DFT results

According to HSE06 on r2SCAN geometries, an H atom (neighbours Zn at 1.54 Å (which has 3 O), In at 2.31 Å (6 O); nearest O at 2.47 and 2.55 Å) at an O vacancy holding one H (charge 0; as H on metal; the missing O was bonded to 2 In and 1 Zn; nearest metals In at 1.8 Å, In at 1.9 Å, Zn at 2.2 Å, Zn at 2.5 Å and In at 3.5 Å) in low-density a-InGaZnO<sub>4</sub> model with ρ = 5.24 g·cm⁻³ (remark: a learned potential made the glass; this form is never the stable one in HSE06) has a s-projected atomic spin population (PAW sphere) of 0.002 electrons.